{"compound": "4H-CSi", "system": "vanadium on the silicon site paired with phosphorus on the carbon site, 4H host, +1 charge state, spin-1/2 center at quasi-cubic C and Si sites, symmetry close to Cs", "method": "HSE06", "spin population summed over all C atoms [electrons]": -0.02, "spin population summed over all P atoms [electrons]": -0.01, "spin population summed over all Si atoms [electrons]": 0.05, "spin population summed over all V atoms [electrons]": 0.98}